Computed values

Formula  Symmetry  Case  Theory  Result
Na2AgSn  P63/mmc  in the Na2MgSn lattice  PBE  density of states within about 0.2 eV of the Fermi level 0.662 states/eV per atom
Au2Ga2SeTe3  Fmm2  -  PET-OMat-S (machine-learned potential)  lowest optical phonon at the zone centre (negative if imaginary) -42.28 cm⁻¹